Calculated properties

optB88-vdW//rev-vdW-DF2 predicts that the reaction Sc(acac)2* + H* → Sc(acac)* + Hacac* on Sc/Si-terminated ScSi(010) (axes c < a < b) (Hacac: acetylacetone (enol), acac: acetylacetonate) (remark: the same calculation in rev-vdW-DF2 missed its lab check; the program warned about an electronic state; the saddle is only one stage's, and another may be higher; DFT didn't follow the whole path) has an activation barrier from the separately adsorbed reactants of 3.20 eV.
r2SCAN+rVV10//rev-vdW-DF2 gives MoOF$_4$* + Al* -> MoOF$_3$* + AlF* on Mo (110) (remark: the same calculation in rev-vdW-DF2 missed its lab check) an activation barrier from the separately adsorbed reactants of 0.26 eV.
r2SCAN+rVV10//rev-vdW-DF2 predicts that the reaction Ru(Me-amd)2(CO)2* + O* → Ru(CH3NC(CH3)NCH2)(Me-amd)(CO)2* + OH* on Ru(10-15) (Me-amd: N,N'-dimethylacetamidinate) (remark: the same calculation in rev-vdW-DF2 missed its lab check) has an activation barrier from the separately adsorbed reactants of 1.94 eV.
rev-vdW-DF2 gives the reaction of Rh(acac)2* with O* to form Rh(CH$_3$C(O)CHC(CH$_2$)O)(acac)* and OH* on the Rh(211) surface (acac: acetylacetonate) (remark: this method missed its lab check; the barrier may be too low, as DFT didn't follow the whole path) an activation barrier from the separately adsorbed reactants of 1.18 eV.